compound; system; theory; remark; E(+5/+4) − E_V, with E_V of amorphous InGaZnO4 [eV]
V_O complex with 2 N replacing 2 neighboring O, near the a-SiO2/a-InGaZnO4 interface; within non-crystalline InGaZnO4, 1.3 Å from interface no. 1; TASK; "one site in one model; a metastable level in HSE06; the glass itself may hold the carrier; the defect moves or rebonds away from this site; a nearby site is lower; a lower state of another sort isn't counted; includes a wider rearrangement of the stack; an unsure charge correction; the same calculation in HSE06 missed its lab check"; 1.58